Calculated properties

Ti(CH3)(NH)Cl3* → Ti(CH3)Cl3* + NH* on N/Ti-terminated TiN(100) by r²SCAN+rVV10//rev-vdW-DF2 (remark: the same calculation in rev-vdW-DF2 missed its lab check; the barrier may be too low, as DFT didn't follow the whole path) → reaction barrier measured from the adsorbed reactant 2.09 eV
CH3C(CH3)O* → CH3C(CH2)O* + H* on Mo(110) by RPBE//rev-vdW-DF2 → reaction barrier measured from the adsorbed reactant 0.51 eV, saddle-point energy with respect to the gaseous reactant -0.18 eV
loss of one H atom from adsorbed H2O to the surface, forming OH* and H*, on Si-terminated CoSi2(111) by RPBE//rev-vdW-DF2 → reaction barrier measured from the adsorbed reactant 0.47 eV, saddle-point energy with respect to the gaseous reactant 0.45 eV
the reaction RuO(C6H6)* → Ru(C6H6)* + O* on Ru(10-11) by optB88-vdW//rev-vdW-DF2 (remark: the same calculation in rev-vdW-DF2 missed its lab check; close to its periodic image, so may depend on the cell's size) → reaction barrier measured from the adsorbed reactant 0.29 eV
surface decomposition of SiFI3* to SiI3* + F* on the Si termination of TiSi2(111) in the C54 phase by r²SCAN+rVV10//rev-vdW-DF2 (remark: the same calculation in rev-vdW-DF2 missed its lab check; the path may rise further; only an estimate, as no saddle converged; further bonds break past the saddle) → reaction barrier measured from the adsorbed reactant 0.35 eV, saddle-point energy with respect to the gaseous reactant -0.28 eV
loss of one F atom from adsorbed SiF3N(CH3)2 to the surface, forming SiF2N(CH3)2* and F*, on Si-terminated NiSi2(111) by r²SCAN+rVV10//rev-vdW-DF2 (remark: the same calculation in rev-vdW-DF2 missed its lab check; DFT didn't follow the whole path) → reaction barrier measured from the adsorbed reactant 0.49 eV, saddle-point energy with respect to the gaseous reactant -0.05 eV
surface reaction CHCHCCHCHC_ads → CHCCHCHC_ads + CH_ads over Ni(111) by RPBE//rev-vdW-DF2 (remark: the barrier may be too low, as DFT didn't follow the whole path) → reaction barrier measured from the adsorbed reactant 0.72 eV
the reaction Si(CH3)3(OC(CF3)(CHC(CF3)(O)))* → hfac* + Si(CH3)3* on Cu(111), hfac: hexafluoroacetylacetonate by r²SCAN+rVV10//rev-vdW-DF2 (remark: the same calculation in rev-vdW-DF2 missed its lab check) → reaction barrier measured from the adsorbed reactant 1.54 eV, saddle-point energy with respect to the gaseous reactant -0.01 eV
hfac loss from BOC(CF3)(CHC(CF3)(O))* to give B* and hfac* on Rh(111), hfac: hexafluoroacetylacetonate by rev-vdW-DF2 (remark: this method missed its lab check) → reaction barrier measured from the adsorbed reactant 1.54 eV
surface reaction CH3* → CH2* + H* on the Si-terminated PtSi(011) surface (axes b < a < c) by rev-vdW-DF2 (remark: this method missed its lab check) → reaction barrier measured from the adsorbed reactant 1.88 eV
loss of one H atom from adsorbed CHNH to the surface, forming HCN* and H*, on Si-terminated MoSi2(112) in the tetragonal phase by optB88-vdW//rev-vdW-DF2 (remark: the same calculation in rev-vdW-DF2 missed its lab check) → reaction barrier measured from the adsorbed reactant 1.00 eV
the reaction CH2N* → HCN* + H* on Si-terminated tetragonal WSi2(112) by rev-vdW-DF2 (remark: this method missed its lab check; the barrier may be too low, as DFT didn't follow the whole path) → reaction barrier measured from the adsorbed reactant 1.31 eV
the reaction NH3* → NH2* + H* on Ir(211) by optB88-vdW//rev-vdW-DF2 (remark: the same calculation in rev-vdW-DF2 missed its lab check) → reaction barrier measured from the adsorbed reactant 0.96 eV, saddle-point energy with respect to the gaseous reactant -0.47 eV
the reaction CH2CH2OH* → CH2CHOH* + H* on W(110) by RPBE//rev-vdW-DF2 → reaction barrier measured from the adsorbed reactant 0.49 eV
surface reaction CH2C* → CHC* + H* on the Si-terminated IrSi(011) surface (axes b < a < c) by RPBE//rev-vdW-DF2 → reaction barrier measured from the adsorbed reactant 1.28 eV
H atom transfer from adsorbed CH2 to the Al-terminated θ-CuAl2(001) surface, leaving CH* by optB88-vdW//rev-vdW-DF2 (remark: the same calculation in rev-vdW-DF2 missed its lab check; the surface itself rearranges) → reaction barrier measured from the adsorbed reactant 1.38 eV
reaction CpH* → (Cp)* + H* on Si-terminated TiSi(210) (axes b < c < a) by RPBE//rev-vdW-DF2 (remark: the saddle is mainly another motion than the bond's breaking; the reactant is unbound in this method, so this means little) → reaction barrier measured from the adsorbed reactant 0.17 eV
reaction CoH(tmeda)Cl* → Co(tmeda)Cl* + H* on Al/Co-terminated CoAl(110), tmeda: tetramethylethylenediamine by optB88-vdW//rev-vdW-DF2 (remark: the same calculation in rev-vdW-DF2 missed its lab check; the program warned about an electronic state) → reaction barrier measured from the adsorbed reactant 0.27 eV
CHCHCH* dissociation to C2H2* + CH* on TaSi2(10-12)-Si by RPBE//rev-vdW-DF2 (remark: the surface itself rearranges) → reaction barrier measured from the adsorbed reactant 1.09 eV
SiHF3(a) → SiHF2(a) + F(a) on CoSi(100)-Co/Si by rev-vdW-DF2 (remark: this method missed its lab check) → reaction barrier measured from the adsorbed reactant 0.60 eV, saddle-point energy with respect to the gaseous reactant -0.58 eV
the reaction AlBrI3* → AlBrI2* + I* on Al-terminated Al3Ti(110) by RPBE//rev-vdW-DF2 → reaction barrier measured from the adsorbed reactant 0.71 eV
COOH* → CO* + OH* step on the Al-terminated (110) facet of γ-TiAl by rev-vdW-DF2 (remark: this method missed its lab check) → reaction barrier measured from the adsorbed reactant 0.05 eV
SiClCH3* → CH3* + SiCl* on Ru/Si-terminated RuSi(110) with the CsCl structure by RPBE//rev-vdW-DF2 → reaction barrier measured from the adsorbed reactant 1.19 eV
elementary step *OH → *H + *O on the Al/Ir-terminated (110) surface of IrAl by rev-vdW-DF2 (remark: this method missed its lab check) → reaction barrier measured from the adsorbed reactant 0.85 eV
loss of one Br atom from adsorbed SiH2Br2 to the surface, forming SiH2Br* and Br*, on Si-terminated NbSi2(10-12) by rev-vdW-DF2 (remark: this method missed its lab check; it probably has a faster way to split) → reaction barrier measured from the adsorbed reactant 0.14 eV, saddle-point energy with respect to the gaseous reactant -0.92 eV
the reaction SiI2N(C(CH3)(NCH3))(CH3)* → Me-amd* + SiI2* on Ni-terminated δ-Ni2Si(100) (axes b < a < c), Me-amd: N,N'-dimethylacetamidinate by RPBE//rev-vdW-DF2 (remark: the barrier may be too low, as DFT didn't follow the whole path) → reaction barrier measured from the adsorbed reactant 0.18 eV
the reaction Ni(CH2CHCH2)(CH2CHCH)* → Ni(CH2CHCH2)* + CH2CHCH* on Ni/Si-terminated NiSi(111) by optB88-vdW//rev-vdW-DF2 (remark: the same calculation in rev-vdW-DF2 missed its lab check) → reaction barrier measured from the adsorbed reactant 0.05 eV
the reaction Ta(CO)3* → Ta(CO)2* + CO* on Al-terminated Al3Ta(110) by RPBE//rev-vdW-DF2 → reaction barrier measured from the adsorbed reactant 1.57 eV
surface reaction Pt(CH2)(CH3)_ads → Pt(CH3)_ads + CH2_ads over Pt(111) by r²SCAN+rVV10//rev-vdW-DF2 (remark: the same calculation in rev-vdW-DF2 missed its lab check) → reaction barrier measured from the adsorbed reactant 0.76 eV
the reaction CH3CH2CH2* → CH3CH2CH* + H* on Sc/Si-terminated ScSi(010) (axes c < a < b) by r²SCAN+rVV10//rev-vdW-DF2 (remark: the same calculation in rev-vdW-DF2 missed its lab check; the program warned about an electronic state) → reaction barrier measured from the adsorbed reactant 1.81 eV
NCH2CHN(a) → CH2CHN(a) + N(a) on NiAl(110)-Al/Ni by optB88-vdW//rev-vdW-DF2 (remark: the same calculation in rev-vdW-DF2 missed its lab check) → reaction barrier measured from the adsorbed reactant 1.37 eV
loss of one H atom from adsorbed CH2CH to the surface, forming CH2C* and H*, on Al-terminated RuAl(100) by RPBE//rev-vdW-DF2 → reaction barrier measured from the adsorbed reactant 1.26 eV